DFT results

ordered W0.5Mo1.5N (Imm2), (100) surface, film thickness 6.3 Å
functional: GGA-PBEsol
average nearest-neighbor distance: 2.061 Å
slab thickness d between the centres of the outermost atoms: 4.472 Å
shortest interatomic distance: 1.980 Å

Ta6CN5 (Amm2), (010) surface, 4.6 Å film
functional: GGA-PBE
average nearest-neighbor distance: 2.018 Å
slab thickness d between the centres of the outermost atoms: 3.523 Å
shortest interatomic distance: 2.003 Å

ordered Cd0.5Zn0.5O (P3m1), (11-20) surface, film thickness 5.1 Å
functional: GGA-PBEsol
average nearest-neighbor distance: 1.955 Å
slab thickness d between the centres of the outermost atoms: 3.622 Å
shortest interatomic distance: 1.858 Å

Mg2Sc (P63/mmc), (10-10) surface, 8.3 Å film
functional: r²SCAN
average nearest-neighbor distance: 3.159 Å
slab thickness d between the centres of the outermost atoms: 6.320 Å
shortest interatomic distance: 3.113 Å

GeSSe (P3m1), 2D form, thickness of 3 layers
functional: PBE+D3(BJ)
average nearest-neighbor distance: 2.478 Å
thickness excluding van der Waals radii: 14.63 Å
mean interlayer distance: 5.858 Å

vanadium(IV) oxide(R), (100) surface, film thickness 9.1 Å
functional: DFT-LDA
average nearest-neighbor distance: 1.810 Å
slab thickness d between the centres of the outermost atoms: 8.693 Å

ordered PbS0.8Se0.2 (R-3m), (11-20) surface, film thickness 4.2 Å
functional: GGA-PBEsol
average nearest-neighbor distance: 2.708 Å
slab thickness d between the centres of the outermost atoms: 2.053 Å
shortest interatomic distance: 2.691 Å

TiMoGe2Si2 (C2), (100) surface, film thickness 6.3 Å
functional: GGA-PBEsol
average nearest-neighbor distance: 2.544 Å
slab thickness d between the centres of the outermost atoms: 4.601 Å
shortest interatomic distance: 2.488 Å

MgCo2 (P63/mmc), (10-10) surface, film thickness 12.3 Å
functional: GGA-PBEsol
average nearest-neighbor distance: 2.447 Å
slab thickness d between the centres of the outermost atoms: 11.04 Å
shortest interatomic distance: 2.278 Å

FeCoB2 (Amm2), (010) surface, film thickness 5.7 Å
functional: GGA-PBE
average nearest-neighbor distance: 1.919 Å
slab thickness d between the centres of the outermost atoms: 4.231 Å
shortest interatomic distance: 1.771 Å

BaSrPI (R3m), (11-20) surface, 6.9 Å film
functional: GGA-PBEsol
average nearest-neighbor distance: 3.035 Å
slab thickness d between the centres of the outermost atoms: 4.727 Å
shortest interatomic distance: 2.848 Å

rhodium(IV) oxide (P42/mnm), (100) surface, film thickness 6.7 Å
functional: GGA-PBEsol
average nearest-neighbor distance: 1.934 Å
slab thickness d between the centres of the outermost atoms: 6.244 Å
shortest interatomic distance: 1.922 Å

indium(III) phosphide, (110) slab, ~8 Å thick, outermost P replaced by As
functional: GGA-PBEsol
average nearest-neighbor distance: 2.540 Å
thickness excluding van der Waals radii: 7.019 Å
distance from a substituted site to the nearest host atom in the film: 2.591 Å

TiNbRu4Al2 (R-3m), (10-10) surface, film thickness 3.7 Å
functional: GGA-PBEsol
average nearest-neighbor distance: 2.445 Å
slab thickness d between the centres of the outermost atoms: 2.630 Å
shortest interatomic distance: 2.222 Å

In3AsSb2 (Imm2), (010) surface, film thickness 20.3 Å
functional: r²SCAN
average nearest-neighbor distance: 2.713 Å
slab thickness d between the centres of the outermost atoms: 18.67 Å
shortest interatomic distance: 2.623 Å

calcium diantimonide, (010) slab, ~9 Å thick, outermost Ca replaced by Mg
functional: GGA-PBE
average nearest-neighbor distance: 2.967 Å
thickness excluding van der Waals radii: 6.718 Å
distance from a substituted site to the nearest host atom in the film: 2.921 Å

silicon dioxide, (0001) slab, ~7 Å thick, outermost O replaced by S
functional: GGA-PBEsol
average nearest-neighbor distance: 1.673 Å
thickness excluding van der Waals radii: 7.903 Å
distance from a substituted site to the nearest host atom in the film: 1.935 Å

YSc2Al2N5 (C2/m), (100) surface, film thickness 18.4 Å
functional: GGA-PBE
average nearest-neighbor distance: 2.063 Å
slab thickness d between the centres of the outermost atoms: 17.21 Å
shortest interatomic distance: 1.826 Å

rutile tungsten(IV) oxide (P42/mnm), (001) surface, film thickness 4.0 Å
functional: GGA-PBEsol
average nearest-neighbor distance: 1.947 Å
slab thickness d between the centres of the outermost atoms: 2.534 Å
shortest interatomic distance: 1.942 Å

MoSiC2 (P63mc), (11-20) surface, film thickness 6.1 Å
functional: DFT-LDA
average nearest-neighbor distance: 1.855 Å
slab thickness d between the centres of the outermost atoms: 4.887 Å
shortest interatomic distance: 1.778 Å

TiPBr (P3m1), 2D form, thickness of 3 layers
functional: r2SCAN+D3(BJ)
average nearest-neighbor distance: 2.492 Å
thickness excluding van der Waals radii: 15.18 Å
mean interlayer distance: 6.085 Å

YSc2N3 (Immm), (010) surface, film thickness 7.0 Å
functional: GGA-PBE
average nearest-neighbor distance: 2.262 Å
slab thickness d between the centres of the outermost atoms: 4.662 Å
shortest interatomic distance: 2.228 Å

niobium monoboride, (001) slab, ~8 Å thick, outermost Nb replaced by Ta
functional: GGA-PBE
average nearest-neighbor distance: 2.075 Å
thickness excluding van der Waals radii: 6.165 Å
distance from a substituted site to the nearest host atom in the film: 2.326 Å

Sn2CGe (P63mc), (10-10) surface, film thickness 16.9 Å
functional: GGA-PBEsol
average nearest-neighbor distance: 2.306 Å
slab thickness d between the centres of the outermost atoms: 17.12 Å
shortest interatomic distance: 2.107 Å